Calculated properties

According to PBE, simple cubic barium bismuthate has a density ρ of 7.62 g/cc, an energy relative to the most stable decomposition products of 31 meV atom⁻¹, a cohesive energy (E_coh) of 4.53 eV atom⁻¹ and a DOS at the Fermi level of 0.18 per eV per atom. In the lab, BaBiO3 (orthorhombic) shows a density of 7.88 g/cm³.

According to PBE, orthorhombic ZrGa4 (Cmmm) has a density ρ of 6.91 g/cc, an energy relative to the most stable decomposition products of 74 meV atom⁻¹, a cohesive energy (E_coh) of 3.66 eV atom⁻¹ and a DOS at the Fermi level of 0.51 per eV per atom.

At the r²SCAN level, trigonal Mg2ScAlTe5 (P3m1) shows a density ρ of 4.81 g/cc, an energy relative to the most stable decomposition products of 69 meV atom⁻¹ and a cohesive energy (E_coh) of 3.45 eV atom⁻¹.

According to PBE, orthorhombic FeOF (iron oxyfluoride) (Pmn21) has a density ρ of 4.29 g/cc and a cohesive energy (E_coh) of 4.58 eV atom⁻¹. Experimentally, FeOF (rutile, P42/mnm) has a density of 4.56 g/cm³ (X-ray density, X-ray cell).